Calculated properties

When a missing oxygen atom with 2 added hydrogen atoms near the interface of SiO2 with the polar faces of GaN (2.5 Å into the amorphous SiO2 from interface 1, the Ga face, (0001), of GaN against SiO2) is calculated with HISS (remark: one site in one model; the defect moves or rebonds away from this site; the same calculation in HSE06 missed its lab check), the +2/0 trap level above the GaN valence band edge is 2.40 eV.
We ran hybrid DFT (HSE06) on an N dangling bond (backed by two Si) with S in place of the N near the interface of Si3N4 on the polar faces of GaN (2.7 Å into the amorphous Si3N4 from interface 1, the Ga face, (0001), of GaN against Si3N4) (remark: one site in one model; a metastable level; this method missed its lab check) and found that its +2/+1 trap level above the GaN valence band edge is 1.49 eV.